compound & symmetry & theory & remark & enthalpy of mixing ΔH_mix from the C2/m end members Cs₂Li₃I₅ and Rb₂Li₃I₅ [meV atom⁻¹] \\
\hline
CsRbLi₃I₅ & Cm & DFT-HSE06 & doubtful: it includes the strain energy of another functional's geometry & 1.490 \\